First-principles data

compound; space group; case; theory; remark; surface energy σ [J/m2]
BaYAgSe3(1 1 0) surface; Cmcm; d_slab = 8.1 Å; r2SCAN+rVV10; -; 0.76
Mo3CoNi2Si3(0 1 0) surface; Imm2; d_slab = 6.1 Å; DFT-PBEsol; -; 2.09
Ta3MoSi2(1 1 0) surface; Fmm2; d_slab = 6.5 Å; r2SCAN+SOC; doubtful: it includes the strain energy of another functional's geometry; 2.60
Ti6Ta2Mo(11-20) surface; P-3; d_slab = 7.8 Å; DFT-r2SCAN; -; 2.22
Sc2S(10-10) surface; P6_3/mmc; d_slab = 8.9 Å; DFT-r2SCAN; -; 1.34
Au3Ag2Sn3(11-20) surface; P6_3/mcm; d_slab = 8.2 Å; PET-MAD-S 1.6 (machine-learned potential); doubtful: the cells may differ in a second way, such as a distortion that only some of them made, so their differences needn't come from the stated change; 0.59
Ti4AgZn(1 1 0) surface; P4/mmm; d_slab = 6.2 Å; BEEF-vdW; doubtful: it includes the strain energy of another functional's geometry; 1.92
Mn2GaGe(1 1 0) surface; I4mm; d_slab = 7.7 Å; HSE03; doubtful: it includes the strain energy of another functional's geometry; 0.97
Rb4PtAs2(11-20) surface; R-3m; d_slab = 11.6 Å; PET-OMat-S (machine-learned potential); -; 0.21
KNbO3(10-11) surface; R-3; d_slab = 9.1 Å; MS0; doubtful: it includes the strain energy of another functional's geometry; 0.40
SrCaAuN(1 1 0) surface; Cmcm; d_slab = 10.8 Å; DFT-PBEsol; -; 1.03
Sb5Se8; F-43m; (001) surface, 17.5 Å film; r2SCAN+D4+SOC; doubtful: it includes the strain energy of another functional's geometry; 0.18
CdHg4ZnS6(0 1 0) surface; Cm; d_slab = 18.4 Å; DFT-r2SCAN; -; 0.25
SrMgPt2Sn(1 0 0) surface; I-4m2; d_slab = 8.7 Å; DFT-HSE06; doubtful: it includes the strain energy of another functional's geometry; 0.98
VMoSi(10-10) surface; P-62m; d_slab = 5.7 Å; r2SCAN+SOC; doubtful: it includes the strain energy of another functional's geometry; 2.63
Y2NiZnO6(11-20) surface; R-3; d_slab = 8.1 Å; DFT (LDA); doubtful: it includes the strain energy of another functional's geometry; 1.54
Ag4Sn2Se5(10-11) surface; R-3m; d_slab = 7.2 Å; r2SCAN+D3(BJ)-ATM; -; 0.23
Sr2NH(11-20) surface; R-3m; d_slab = 13.2 Å; PBEsol+D3; -; 1.30
ScZr2Ni2; P4/mbm; (100) surface, 3.6 Å film; DFT-PBEsol; -; 1.99
MgHfNiCu; F-43m; (110) surface, 4.4 Å film; DFT-r2SCAN; -; 1.56
PtAg8(0 0 1) surface; I4/mmm; d_slab = 8.0 Å; DFT-HSE06; doubtful: it includes the strain energy of another functional's geometry; 0.95
Cd3Hg2S4Se(1 0 0) surface; I-4m2; d_slab = 8.3 Å; DFT-PBEsol; -; 0.32
Cu2SiSSe2(1 0 0) surface; Cmc2_1; d_slab = 17.0 Å; MS-PBEl; doubtful: it includes the strain energy of another functional's geometry; 0.01
MgGeN2(0 1 0) surface; P2_1/c; d_slab = 9.8 Å; DFT-HSE06; -; 1.53
Zr6C5O(0 1 0) surface; C2/m; d_slab = 4.9 Å; DFT (LDA); doubtful: it includes the strain energy of another functional's geometry; 4.15
Y2PdGe2(1 0 0) surface; P4/mbm; d_slab = 10.1 Å; PET-MAD-S 1.6 (machine-learned potential); -; 1.33
Pd5Zn2Al(1 0 0) surface; I4/mmm; d_slab = 4.0 Å; DFT-PBEsol; -; 1.64
NiAs-type CoSb(11-20) surface; -; d_slab = 3.8 Å; HISS; doubtful: it includes the strain energy of another functional's geometry; 0.26
V5Mo3(1 1 0) surface; P4/mmm; d_slab = 10.7 Å; HISS; doubtful: it includes the strain energy of another functional's geometry; 2.96
V3B3C(0 0 1) surface; Cmcm; d_slab = 7.4 Å; DFT-PBEsol; -; 3.86
RuCo2CuAl4(1 0 0) surface; I4/mmm; d_slab = 7.9 Å; DFT-PBEsol; -; 2.26
MgOsO4(0 1 0) surface; Cmmm; d_slab = 13.0 Å; rev-vdW-DF2; doubtful: it includes the strain energy of another functional's geometry; 0.87